Computed values

We ran MVS on monoclinic Ru₂RhCo₄ (Cm) and found that its average DOS within approximately ±0.4 eV of the Fermi level is 1.127 states/eV per atom, its degree of spin polarisation around E_F is -33.72 % and its highest spin magnetic moment among all atomic sites is 1.991 μB.

When tetragonal YCu₂Sb₂S₂O₄ (I4/mmm) is calculated with HISS, the average DOS within approximately ±0.4 eV of the Fermi level is 0.190 states/eV per atom.

We ran DFT (LDA) on SrTaNiAs2 (F222) and found that its average DOS within approximately ±0.4 eV of the Fermi level is 0.718 states/eV per atom.

When cubic Ti₂Ni (Fd3̄m) is calculated with DFT (LDA), the average DOS within approximately ±0.4 eV of the Fermi level is 1.512 states/eV per atom.

When Br substituting for Te in Y5Ni2Te (Fmmm) (1 in 4) is calculated with DFT-r2SCAN, the average DOS within approximately ±0.4 eV of the Fermi level is 0.870 states/eV per atom.

When the Al_As defect (site 2 of 2) in hexagonal Cs₂Mo₃As₃ (P6̄m2) (1 in 12) is calculated with DFT-r2SCAN, the average DOS within approximately ±0.4 eV of the Fermi level is 0.525 states/eV per atom.

We ran BEEF-vdW on the P_Te defect (site 2 of 2) in trigonal Pt₅Se₆Te₄ (P3̄m1) (1 in 12) and found that its average DOS within approximately ±0.4 eV of the Fermi level is 0.353 states/eV per atom.

When Mg2Hf2Pt3 (Cm) is calculated with r2SCAN+SOC, the average DOS within approximately ±0.4 eV of the Fermi level is 0.298 states/eV per atom.

When the neutral Vac_Ge defect in trigonal La₃CoGa₃Ge₂ (P31m) (27-atom cell) is calculated with DFT-r2SCAN, the average DOS within approximately ±0.4 eV of the Fermi level is 0.510 states/eV per atom, the degree of spin polarisation around E_F is 2.99 %, the net spin magnetisation per cell is 1.871 μB and the highest spin magnetic moment among all atomic sites is 0.882 μB.

We ran DFT-PBEsol on the neutral Vac_Y defect (site 1 of 2) in tetragonal LaY₄Al₅ (P4/mmm) (40-atom cell) and found that its average DOS within approximately ±0.4 eV of the Fermi level is 0.572 states/eV per atom.

We ran optB86b-vdW on the neutral Vac_Al defect in hexagonal Ta₃AlB₈ (P6/mmm) (48-atom cell) and found that its average DOS within approximately ±0.4 eV of the Fermi level is 0.235 states/eV per atom.

We ran DFT-PBEsol on the neutral Vac_Ti defect in rhombohedral CaLaTi₂O₆ (R32) (40-atom cell) and found that its average DOS within approximately ±0.4 eV of the Fermi level is 0.000 states/eV per atom.

We ran DFT-PBEsol on a neutral Ga interstitial in La2Pt3NiGa4 (P-4m2) (30-atom cell) and found that its average DOS within approximately ±0.4 eV of the Fermi level is 0.592 states/eV per atom.

We ran DFT (LDA) on a neutral Ga vacancy (5-fold site) in Sr2AgGa3Ge4 (P-4m2) (30-atom cell) and found that its average DOS within approximately ±0.4 eV of the Fermi level is 0.363 states/eV per atom.

When the Zr_Ta defect (next to 12 Co and 4 Ta) in tetragonal TiTa₃Co₈ (P4̄m2) (1 in 6) is calculated with DFT-r2SCAN, the average DOS within approximately ±0.4 eV of the Fermi level is 1.087 states/eV per atom, the degree of spin polarisation around E_F is 0.20 %, the net spin magnetisation per cell is 21.22 μB and the highest spin magnetic moment among all atomic sites is 1.495 μB.

We ran DFT-HSE06 on the Nb_Pt defect (site 5 of 5) in triclinic Pt₅Se₉Te (P1) (1 in 10) and found that its average DOS within approximately ±0.4 eV of the Fermi level is 0.233 states/eV per atom.